DFT results

Formula	Symmetry	Case	Functional	Remark	⁹¹Zr dipolar hyperfine term T (A∥ = a_iso + 2T) [MHz]
monoclinic ZrO₂	-	Y-for-Zr substitution paired with a Si-for-Zr substitution, charge 0, spin 1/2, about C1 symmetry, nucleus: Zr with 7 O at 2.05 to 2.22 Å, 2.19 Å from the atom with the most spin	r2SCAN on HSE06 geometries	a lower, rearranged state exists; the isotropic part lacks core polarization; in a test radical the isotropic part was over 25% off the all-electron value	-0.89
ordered Hf₀.₅Zr₀.₅O₂	Pc, #7	W-for-Hf substitution paired with a Ga-for-Hf substitution, polar orthorhombic phase, Hf and Zr in alternate (001) planes, charge -1, spin 1, about C1 symmetry, nucleus: Zr with 7 O at 2.02 to 2.31 Å, 3.41 Å from the atom with the most spin	HSE06	hardly checked against measurements for such a metal; the isotropic part lacks core polarization	0.25